Calculated properties

With GGA-PBE, we obtain for Pt₂Pd₃RuSi₃ (Pm) (-2.25% uniaxial strain along [100], other dimensions held) a DOS near E_F (about ±0.2 eV) of 0.397 states/eV per atom.
With vdW-DF-C09, we obtain for CaCuAlSb₂ (P3m1) (+1.5% biaxial strain in the (0001) plane) a DOS near E_F (about ±0.2 eV) of 0.078 states/eV per atom, an E(ε) − E(0) of 4.073 meV/atom and an average of the two in-plane principal stresses (tension taken as positive) of 1.684 GPa.
Calculations on ordered Zn₂Sb₀.₅As₀.₅ (P4mm) with PBE+D3(BJ) yield a DOS near E_F (about ±0.2 eV) of 0.351 states/eV per atom.
Calculations on In₃AuP₄ (Pmmm) with WC yield a DOS near E_F (about ±0.2 eV) of 0.365 states/eV per atom.
With LDA, we obtain for CdSn₄S₂Te₃ (I4mm) (at 1 GPa) a DOS near E_F (about ±0.2 eV) of 0.168 states/eV per atom.
With GGA-PBEsol, we obtain for ordered Al₀.₇₅In₀.₂₅ (I4/mmm) (+1% biaxial strain in the (001) plane) a DOS near E_F (about ±0.2 eV) of 0.438 states/eV per atom and a Fermi-surface average of v_F of 13.59 10⁵ m/s.
Calculations on B2 PdAl (Pm-3m) (-0.5% biaxial strain in the (110) plane) with GGA-PBEsol yield a DOS near E_F (about ±0.2 eV) of 0.309 states/eV per atom, a Fermi-surface average of v_F of 10.64 10⁵ m/s, an E(ε) − E(0) of 0.580 meV/atom and an average of the two in-plane principal stresses (tension taken as positive) of -1.361 GPa.
Calculations on GaHg (P2₁3) (+2% uniaxial strain along [001]) with MS2 yield a DOS near E_F (about ±0.2 eV) of 0.416 states/eV per atom.
With GGA-PBEsol, we obtain for CoFe (R3̄m) (remark: doubtful) a DOS near E_F (about ±0.2 eV) of 1.320 states/eV per atom and a spin polarization near E_F of -27.79 %.
Calculations on bismuth (P6₃/mmc) with GGA-PBE yield a DOS near E_F (about ±0.2 eV) of 0.631 states/eV per atom and a Fermi-surface average of v_F of 11.86 10⁵ m/s.
With GGA-PBE, we obtain for Cu₂PbSnTe₄ (I4̄) (+2.4% biaxial strain in the (100) plane) a DOS near E_F (about ±0.2 eV) of 0.464 states/eV per atom.
With WC, we obtain for La2FeTiS6 (Fm-3m) (remark: doubtful) a DOS near E_F (about ±0.2 eV) of 0.231 states/eV per atom.
With GGA-PBE, we obtain for ordered Ba₀.₅Ca₀.₅NbO₃ (P4/mmm) a DOS near E_F (about ±0.2 eV) of 0.247 states/eV per atom.
With AM05, we obtain for Fe₅Co₃ (Im3̄m) a DOS near E_F (about ±0.2 eV) of 0.445 states/eV per atom, a spin polarization near E_F of -26.20 % and a maximum spin magnetic moment on a single atom of 2.690 μ_B.
Calculations on Sc₃V₃Bi₂ (Amm2) (at 0.5 GPa) with LAK (remark: doubtful) yield a DOS near E_F (about ±0.2 eV) of 1.029 states/eV per atom.
Calculations on Zr₃AlN (Cmcm) with optB88-vdW yield a DOS near E_F (about ±0.2 eV) of 0.624 states/eV per atom.
Calculations on HfNiSi2 (Pmn21) (+0.75% uniaxial strain along [100]) with GGA-PBE yield a DOS near E_F (about ±0.2 eV) of 0.285 states/eV per atom, an E(ε) − E(0) of 0.355 meV/atom and a longitudinal stress in uniaxial tension (+) or compression (−) of 1.265 GPa.
With GGA-PBEsol, we obtain for GdCoNi4 (Cmmm) (+1.5% uniaxial strain along [100], other dimensions held) a DOS near E_F (about ±0.2 eV) of 1.211 states/eV per atom, a spin polarization near E_F of -55.33 %, a maximum spin magnetic moment on a single atom of 6.718 μ_B, an E(ε) − E(0) of 2.162 meV/atom and a longitudinal stress in uniaxial tension (+) or compression (−) of 3.426 GPa.
Calculations on Ba₂AgAuSb₂ (P6̄m2) with GGA-PBE (remark: doubtful) yield a DOS near E_F (about ±0.2 eV) of 0.049 states/eV per atom.
With PBE+D3(BJ), we obtain for NbPtTe4 (P2/m) (at 3 GPa) a DOS near E_F (about ±0.2 eV) of 0.639 states/eV per atom.
Calculations on AuNiCd2Pb2 (F222) with PBE+rVV10L (remark: doubtful) yield a DOS near E_F (about ±0.2 eV) of 0.540 states/eV per atom.
With LDA, we obtain for MnCuZnAl (P4mm) (at 8 GPa) a DOS near E_F (about ±0.2 eV) of 0.440 states/eV per atom, a Fermi-surface average of v_F of 4.209 10⁵ m/s, a spin polarization near E_F of -26.45 % and a maximum spin magnetic moment on a single atom of 2.154 μ_B.
Calculations on FeNiTe₂ (P3̄m1) with r²SCAN yield a DOS near E_F (about ±0.2 eV) of 0.854 states/eV per atom and a Fermi-surface average of v_F of 3.194 10⁵ m/s.
Calculations on NaSnSb (P4/nmm) with WC (remark: doubtful) yield a DOS near E_F (about ±0.2 eV) of 0.388 states/eV per atom.